First-principles data

Task: estimate the PET-OMat-S (machine-learned potential) result for Sc2IrNiPt2 intermetallic (C2/m, monoclinic) (remark: doubtful: the cell and its end members may not have kept one structure).
Answer: alloy formation enthalpy from the R-3m parent compounds Sc2IrNi3 and Sc2IrPt3 -48.23 meV per atom